Crystal  Theory  Remark  Hole barrier height [eV]
Fe3Zr gate electrode on a-Al2O3  r²SCAN with HSE06 band edges  a learned potential made the glass; doubtful  4.544
HfSiS(001) (P4/nmm) contact to bismuth orthosilicate (100) (I-43d)  r²SCAN+rVV10 with HSE06 band edges  this method failed a lab check: a barrier's change between two metals on one substrate  2.84